Computed values

Zr2Zn in I4/mmm
functional: rev-vdW-DF2
remark: not checked against measurements; has imaginary modes
formation energy: -0.18 eV/atom